Computed values

- In$_7$Pt$_3$ (space group No. 229), Li replacing In (4-fold site), 1 in 28: r²SCAN a 9.486 Å, mean distance between the dopant and its 4 nearest neighbours 2.843 Å, lattice volume change on a per-atom basis -0.551 %
- CdCaI$_4$ (space group No. 12): r²SCAN+D3(BJ) a 15.89 Å, lattice constant b 4.356 Å, unit-cell parameter c 7.562 Å
- MgCd2S3 (space group Immm), Br substituting for S (site 2 of 2), 1 in 15: r²SCAN a 3.823 Å, lattice constant b 5.391 Å, unit-cell parameter c 11.55 Å, mean distance between the dopant and its 6 nearest neighbours 2.903 Å, lattice volume change on a per-atom basis 1.829 %
- Au$_5$Ti$_3$ (space group No. 123): r²SCAN a 3.428 Å, unit-cell parameter c 11.55 Å
- NiBa$_3$Sb$_2$O$_9$ (space group No. 164), Hf replacing Sb, 1 in 4: r²SCAN a 5.764 Å, unit-cell parameter c 7.092 Å, mean distance between the dopant and its 6 nearest neighbours 2.079 Å, lattice volume change on a per-atom basis 0.266 %
- YPd4Au3 (space group Pmma): r²SCAN a 9.312 Å, lattice constant b 6.033 Å, unit-cell parameter c 4.871 Å
- D022 Al$_3$V, Ce replacing vanadium, 1 in 9: GGA-PBEsol a 3.785 Å, unit-cell parameter c 8.388 Å, mean distance between the dopant and its 12 nearest neighbours 2.867 Å, lattice volume change on a per-atom basis 4.280 %
- VFe4Al3 (space group P4/mmm), Co substituting for Fe (14-fold site), 1 in 16: GGA-PBEsol a 2.834 Å, unit-cell parameter c 11.36 Å, mean distance between the dopant and its 14 nearest neighbours 2.619 Å, lattice volume change on a per-atom basis -0.015 %
- Ba$_2$GeBi$_2$ (space group No. 12), Rb replacing Ba (10-fold site), 1 in 12: r²SCAN a 13.20 Å, lattice constant b 4.508 Å, unit-cell parameter c 13.57 Å, mean distance between the dopant and its 10 nearest neighbours 3.843 Å, lattice volume change on a per-atom basis 0.399 %
- Pd$_3$Pt$_4$Ir (space group No. 139): r²SCAN a 3.899 Å, unit-cell parameter c 15.75 Å, ρ$_{calc}$ 17.92 g/cm3, average distance from each atom to its closest neighbor 2.749 Å, shortest interatomic contact 2.746 Å
- Nb$_2$MnS$_4$Se$_2$ (space group No. 156), Ti replacing Nb (site 2 of 2), 1 in 8: rVV10 (remark: not the ground state; doubtful: the cells may differ in a second way, such as a distortion that only some of them made, so their differences needn't come from the stated change) a 3.377 Å, lattice volume change on a per-atom basis -0.770 %
- ordered Si$_{0.5}$Ge$_{0.25}$Sn$_{0.25}$ (space group No. 115), P replacing Sn, 1 in 8: GGA-PBEsol a 4.045 Å, unit-cell parameter c 5.742 Å, mean distance between the dopant and its 4 nearest neighbours 2.351 Å, lattice volume change on a per-atom basis -2.213 %